* paratellurite (tellurium(IV) oxide), (101) slab, thickness t = 4.1 Å: DFT (LDA) (remark: doubtful: it includes the strain energy of another functional's geometry) surface energy 0.42 J/m²